Calculated properties

NiSi (space group P63/mmc) | PBEsol | density: 4.819 g/cm³ | mean distance to the nearest neighbour: 2.231 Å | lattice constant a: 3.934 Å | lattice constant c: 4.461 Å | shortest distance from Ni to another atom: 2.231 Å [experiment: NiSi (orthorhombic, Pnma): density = 5.97 g/cm³ (calculated from X-ray lattice constants)]